DFT results

| Compound | Space group | Case | Theory | Remark | Result | experiment |
|---|---|---|---|---|---|---|
| monoclinic ordered MgTe0.5S0.5 | Pm, No. 6 | - | r²SCAN | - | mean interatomic distance between sulfur and its 4 nearest neighbouring atoms 2.486 Å; mean interatomic distance between tellurium and its 4 nearest neighbouring atoms 2.773 Å | - |
| monoclinic HfPt2S6 (hafnium platinum sulfide) | C2/m, No. 12 | - | optB88-vdW | doubtful: it includes the strain energy of another functional's geometry | formation enthalpy -0.88 eV atom⁻¹ | - |
| trigonal TiTa2W3N6 (titanium tantalum tungsten nitride) | P3m1, No. 156 | - | PET-OMat-S (machine-learned potential) | without LO-TO splitting | highest optical phonon frequency at Γ 620 cm⁻¹ | - |
| orthorhombic LaNiIn2Si (lanthanum nickel indium silicide) | Imm2, No. 44 | - | MACE-MPA-0 (machine-learned potential) | - | lowest zone-center optical phonon frequency (negative if imaginary) -27.38 cm⁻¹ | - |
| beta-elemental tin | - | +1.2% biaxial strain in the (100) plane | PBEsol | - | electrical resistivity at 300 K 10.6 μΩ·cm | unstrained Sn (body-centred tetragonal, I41/amd): resistivity = 11.5 μΩ cm (298 K) |
| Ag2CdGeS2Te2 | Fmm2 | - | PBEsol+D3(BJ) | - | DOS within ~0.2 eV of EF 0.076 states/eV per atom | - |
| Sc2NbSiO7 | Cm | on the lattice of Sc2NbVO7 | AM05+U | doubtful: a missing or small moment may come from starting with too little spin, or none | DOS within ~0.4 eV of EF 0.421 states/eV per atom | - |
| monoclinic Cu2HgGeTe2SSe | Cm, No. 8 | -1.2% uniaxial strain along [001] | PET-MAD-S 1.6 (machine-learned potential) | without LO-TO splitting | highest optical phonon frequency at Γ 305 cm⁻¹ | - |
| 2H-tungsten(IV) selenide | - | - | LDA | - | calculated electronic band gap 0.93 eV | band gap = 1.2 eV (indirect) |
| orthorhombic SiSSe | Ima2, No. 46 | +1% biaxial strain in the (010) plane | HSE06+D3 | - | cell length a 5.737 Å; unit-cell edge length b 10.37 Å; unit cell dimension c 5.785 Å; mass per unit volume 2.686 g/cm³; mean distance to the closest neighbouring atom 2.181 Å; shortest center-to-vertex distance in the Se coordination polyhedron 2.271 Å | unstrained SiSSe (phase not stated): density = 2.67 g/cm³ (orthorhombic, shock-synthesised, X-ray density) |
| orthorhombic intermetallic NbWRhCu | Pmm2, No. 25 | - | HSE06 | - | DOS within ~0.2 eV of EF 0.487 states/eV per atom; average vF 5.325 10⁵ m/s | - |
| cubic intermetallic Cu4AlSn | F-43m, No. 216 | - | PET-MAD-S 1.6 (machine-learned potential) | - | longitudinal wave velocity of the polycrystalline aggregate 4.592 km/s; vt (polycrystal) 2.290 km/s; Debye temperature from elastic wave velocities 317.9 K | - |